We ran RPBE at r2SCAN's lattice on N on O's site next to S on O's site in alpha-quartz SiO2 (space group P3221) (charge 0, C1 symmetry) and found that its mean separation of the defect's nitrogen atom from 2 neighbouring silicon atoms is 1.686 Å.